Calculated properties

scalar-relativistic PBE0 gives the isolated neutral K–Ba diatomic system (lowest electronic state found, head-on collision, by centre-of-mass energy) (remark: not checked against measurements) a distance of closest approach (at 1000 eV) of 0.606 Å and a distance of closest approach (at 3000 eV) of 0.4155 Å. scalar-relativistic LDA gives the isolated neutral C–P diatomic system (lowest electronic state found, head-on collision, by centre-of-mass energy) (remark: not checked against measurements) a distance of closest approach (at 1 eV) of 1.175 Å, a distance of closest approach (at 3 eV) of 1.143 Å, a distance of closest approach (at 10 eV) of 1.060 Å, a distance of closest approach (at 30 eV) of 0.922 Å, a distance of closest approach (at 100 eV) of 0.685 Å and a distance of closest approach (at 300 eV) of 0.4717 Å. scalar-relativistic ωB97M-V gives the isolated neutral Ru–Re diatomic system (lowest electronic state found, head-on collision, by centre-of-mass energy) (remark: not checked against measurements) a distance of closest approach (at 300 eV) of 0.947 Å, a distance of closest approach (at 1000 eV) of 0.721 Å and a distance of closest approach (at 3000 eV) of 0.531 Å. scalar-relativistic r²SCAN predicts that the isolated neutral Si–Zn diatomic system (lowest electronic state found, head-on collision, by centre-of-mass energy) (remark: not checked against measurements) has a distance of closest approach (at 1 eV) of 1.786 Å, a distance of closest approach (at 3 eV) of 1.653 Å, a distance of closest approach (at 10 eV) of 1.425 Å, a distance of closest approach (at 30 eV) of 1.166 Å, a distance of closest approach (at 100 eV) of 0.894 Å and a distance of closest approach (at 300 eV) of 0.686 Å. scalar-relativistic MP2 predicts that the isolated neutral P–Re diatomic system (lowest electronic state found, head-on collision, by centre-of-mass energy) (remark: not checked against measurements; lacks spin-orbit coupling, which matters here) has a distance of closest approach (at 1 eV) of 1.653 Å, a distance of closest approach (at 3 eV) of 1.601 Å, a distance of closest approach (at 10 eV) of 1.478 Å, a distance of closest approach (at 30 eV) of 1.297 Å, a distance of closest approach (at 100 eV) of 1.039 Å and a distance of closest approach (at 300 eV) of 0.809 Å. scalar-relativistic CCSD(T) predicts that the isolated neutral Mo–Tc diatomic system (lowest electronic state found, head-on collision, by centre-of-mass energy) (remark: not checked against measurements; less sure, as one determinant describes the pair poorly) has a distance of closest approach (at 1 eV) of 1.627 Å and a distance of closest approach (at 3 eV) of 1.575 Å. scalar-relativistic MP2 predicts that the isolated neutral Si–Pb diatomic system (lowest electronic state found, head-on collision, by centre-of-mass energy) (remark: not checked against measurements; less sure, as one determinant describes the pair poorly) has a distance of closest approach (at 1000 eV) of 0.592 Å. scalar-relativistic r²SCAN predicts that the isolated neutral O–As diatomic system (lowest electronic state found, head-on collision, by centre-of-mass energy) (remark: not checked against measurements) has a distance of closest approach (at 1 eV) of 1.274 Å, a distance of closest approach (at 3 eV) of 1.237 Å, a distance of closest approach (at 10 eV) of 1.149 Å, a distance of closest approach (at 30 eV) of 1.015 Å, a distance of closest approach (at 100 eV) of 0.817 Å and a distance of closest approach (at 300 eV) of 0.603 Å. scalar-relativistic CCSD(T) predicts that an isolated pair of neutral Ti and Cu atoms (lowest electronic state found, head-on collision, by centre-of-mass energy) (remark: not checked against measurements) has a distance of closest approach (at 100 eV) of 0.934 Å, a distance of closest approach (at 300 eV) of 0.712 Å, a distance of closest approach (at 1000 eV) of 0.516 Å and a distance of closest approach (at 3000 eV) of 0.3541 Å. scalar-relativistic r²SCAN predicts that the isolated neutral Nb–Re diatomic system (lowest electronic state found, head-on collision, by centre-of-mass energy) (remark: not checked against measurements) has a distance of closest approach (at 300 eV) of 0.939 Å, a distance of closest approach (at 1000 eV) of 0.710 Å and a distance of closest approach (at 3000 eV) of 0.523 Å. scalar-relativistic LDA predicts that the isolated neutral Be–Ni diatomic system (lowest electronic state found, head-on collision, by centre-of-mass energy) (remark: not checked against measurements) has a distance of closest approach (at 1000 eV) of 0.2913 Å and a distance of closest approach (at 3000 eV) of 0.1769 Å. scalar-relativistic MP2 predicts that the isolated neutral Ne–Mg diatomic system (lowest electronic state found, head-on collision, by centre-of-mass energy) (remark: not checked against measurements) has a distance of closest approach (at 1 eV) of 1.916 Å, a distance of closest approach (at 3 eV) of 1.532 Å, a distance of closest approach (at 10 eV) of 1.243 Å, a distance of closest approach (at 30 eV) of 1.018 Å, a distance of closest approach (at 100 eV) of 0.779 Å and a distance of closest approach (at 300 eV) of 0.515 Å. scalar-relativistic LDA predicts that the isolated neutral O–Ag diatomic system (lowest electronic state found, head-on collision, by centre-of-mass energy) (remark: not checked against measurements) has a distance of closest approach (at 1 eV) of 1.452 Å, a distance of closest approach (at 3 eV) of 1.391 Å, a distance of closest approach (at 10 eV) of 1.260 Å, a distance of closest approach (at 30 eV) of 1.085 Å, a distance of closest approach (at 100 eV) of 0.855 Å and a distance of closest approach (at 300 eV) of 0.653 Å. scalar-relativistic r²SCAN gives the isolated neutral Cu–Hg diatomic system (lowest electronic state found, head-on collision, by centre-of-mass energy) (remark: not checked against measurements) a distance of closest approach (at 1 eV) of 1.995 Å, a distance of closest approach (at 3 eV) of 1.852 Å, a distance of closest approach (at 10 eV) of 1.637 Å, a distance of closest approach (at 30 eV) of 1.408 Å, a distance of closest approach (at 100 eV) of 1.140 Å and a distance of closest approach (at 300 eV) of 0.897 Å. scalar-relativistic Hartree-Fock predicts that the isolated neutral Ti–Cs diatomic system (lowest electronic state found, head-on collision, by centre-of-mass energy) (remark: not checked against measurements) has a distance of closest approach (at 3 eV) of 2.383 Å, a distance of closest approach (at 10 eV) of 1.889 Å, a distance of closest approach (at 30 eV) of 1.532 Å, a distance of closest approach (at 100 eV) of 1.172 Å, a distance of closest approach (at 300 eV) of 0.888 Å and a distance of closest approach (at 1000 eV) of 0.617 Å. scalar-relativistic PBE0 gives the isolated neutral Y–Ag diatomic system (lowest electronic state found, head-on collision, by centre-of-mass energy) (remark: not checked against measurements) a distance of closest approach (at 1 eV) of 2.090 Å, a distance of closest approach (at 3 eV) of 1.942 Å, a distance of closest approach (at 10 eV) of 1.693 Å, a distance of closest approach (at 30 eV) of 1.434 Å, a distance of closest approach (at 100 eV) of 1.153 Å and a distance of closest approach (at 300 eV) of 0.917 Å. scalar-relativistic PBE0 gives an isolated pair of neutral N and Ru atoms (lowest electronic state found, head-on collision, by centre-of-mass energy) (remark: not checked against measurements) a distance of closest approach (at 1000 eV) of 0.4234 Å and a distance of closest approach (at 3000 eV) of 0.2754 Å. scalar-relativistic CCSD(T) predicts that the isolated neutral Be–Hg diatomic system (lowest electronic state found, head-on collision, by centre-of-mass energy) (remark: not checked against measurements) has a distance of closest approach (at 1000 eV) of 0.4007 Å and a distance of closest approach (at 3000 eV) of 0.2561 Å. scalar-relativistic r²SCAN gives the isolated neutral Be–Mg diatomic system (lowest electronic state found, head-on collision, by centre-of-mass energy) (remark: not checked against measurements) a distance of closest approach (at 1 eV) of 2.036 Å, a distance of closest approach (at 3 eV) of 1.703 Å, a distance of closest approach (at 10 eV) of 1.262 Å, a distance of closest approach (at 30 eV) of 0.879 Å, a distance of closest approach (at 100 eV) of 0.603 Å and a distance of closest approach (at 300 eV) of 0.4044 Å. scalar-relativistic PBE0 gives the isolated neutral Al–Br diatomic system (lowest electronic state found, head-on collision, by centre-of-mass energy) (remark: not checked against measurements) a distance of closest approach (at 1000 eV) of 0.4886 Å and a distance of closest approach (at 3000 eV) of 0.3204 Å. scalar-relativistic MP2 predicts that the isolated neutral Cu–In diatomic system (lowest electronic state found, head-on collision, by centre-of-mass energy) (remark: not checked against measurements; less sure, as one determinant describes the pair poorly) has a distance of closest approach (at 100 eV) of 1.103 Å. scalar-relativistic CCSD(T) gives the isolated neutral Mg–Ru diatomic system (lowest electronic state found, head-on collision, by centre-of-mass energy) (remark: not checked against measurements) a distance of closest approach (at 3 eV) of 1.761 Å, a distance of closest approach (at 10 eV) of 1.506 Å, a distance of closest approach (at 30 eV) of 1.249 Å, a distance of closest approach (at 100 eV) of 0.979 Å, a distance of closest approach (at 300 eV) of 0.731 Å and a distance of closest approach (at 3000 eV) of 0.3347 Å. scalar-relativistic PBE0 predicts that the isolated neutral Ga–Zr diatomic system (lowest electronic state found, head-on collision, by centre-of-mass energy) (remark: not checked against measurements) has a distance of closest approach (at 1 eV) of 1.986 Å, a distance of closest approach (at 3 eV) of 1.847 Å, a distance of closest approach (at 10 eV) of 1.618 Å, a distance of closest approach (at 30 eV) of 1.365 Å, a distance of closest approach (at 100 eV) of 1.079 Å and a distance of closest approach (at 300 eV) of 0.830 Å. scalar-relativistic PBE0 gives the isolated neutral O–Ta diatomic system (lowest electronic state found, head-on collision, by centre-of-mass energy) (remark: not checked against measurements; lacks spin-orbit coupling, which matters here) a distance of closest approach (at 1 eV) of 1.293 Å, a distance of closest approach (at 3 eV) of 1.264 Å, a distance of closest approach (at 10 eV) of 1.187 Å, a distance of closest approach (at 30 eV) of 1.056 Å and a distance of closest approach (at 100 eV) of 0.861 Å. scalar-relativistic ωB97M-V gives the isolated neutral V–Os diatomic system (lowest electronic state found, head-on collision, by centre-of-mass energy) (remark: not checked against measurements) a distance of closest approach (at 300 eV) of 0.842 Å, a distance of closest approach (at 1000 eV) of 0.633 Å and a distance of closest approach (at 3000 eV) of 0.4543 Å. scalar-relativistic CCSD(T) predicts that the isolated neutral Se–Ta diatomic system (lowest electronic state found, head-on collision, by centre-of-mass energy) (remark: not checked against measurements) has a distance of closest approach (at 1000 eV) of 0.671 Å. scalar-relativistic PBE0 gives the isolated neutral Mg–Hg diatomic system (lowest electronic state found, head-on collision, by centre-of-mass energy) (remark: not checked against measurements) a distance of closest approach (at 1 eV) of 2.303 Å, a distance of closest approach (at 3 eV) of 2.000 Å, a distance of closest approach (at 10 eV) of 1.653 Å, a distance of closest approach (at 30 eV) of 1.350 Å, a distance of closest approach (at 100 eV) of 1.052 Å and a distance of closest approach (at 300 eV) of 0.799 Å. scalar-relativistic CCSD(T) predicts that an isolated pair of neutral Ne and Se atoms (lowest electronic state found, head-on collision, by centre-of-mass energy) (remark: not checked against measurements) has a distance of closest approach (at 1000 eV) of 0.440 Å and a distance of closest approach (at 3000 eV) of 0.2888 Å. scalar-relativistic PBE0 predicts that the isolated neutral Co–Tl diatomic system (lowest electronic state found, head-on collision, by centre-of-mass energy) (remark: not checked against measurements) has a distance of closest approach (at 300 eV) of 0.891 Å, a distance of closest approach (at 1000 eV) of 0.661 Å and a distance of closest approach (at 3000 eV) of 0.4837 Å. scalar-relativistic MP2 gives an isolated pair of neutral Rh and Ir atoms (lowest electronic state found, head-on collision, by centre-of-mass energy) (remark: not checked against measurements; lacks spin-orbit coupling, which matters here; far from CCSD(T), as second order isn't enough) a distance of closest approach (at 1 eV) of 1.732 Å, a distance of closest approach (at 3 eV) of 1.680 Å and a distance of closest approach (at 10 eV) of 1.564 Å. scalar-relativistic ωB97M-V predicts that the isolated neutral Tc–Sn diatomic system (lowest electronic state found, head-on collision, by centre-of-mass energy) (remark: not checked against measurements) has a distance of closest approach (at 1 eV) of 2.004 Å, a distance of closest approach (at 3 eV) of 1.908 Å, a distance of closest approach (at 10 eV) of 1.728 Å, a distance of closest approach (at 30 eV) of 1.501 Å, a distance of closest approach (at 100 eV) of 1.210 Å and a distance of closest approach (at 300 eV) of 0.947 Å. scalar-relativistic PBE0 gives the isolated neutral Sr–Te diatomic system (lowest electronic state found, head-on collision, by centre-of-mass energy) (remark: not checked against measurements) a distance of closest approach (at 1 eV) of 2.168 Å, a distance of closest approach (at 3 eV) of 2.070 Å, a distance of closest approach (at 10 eV) of 1.862 Å, a distance of closest approach (at 30 eV) of 1.578 Å, a distance of closest approach (at 100 eV) of 1.245 Å and a distance of closest approach (at 300 eV) of 0.955 Å.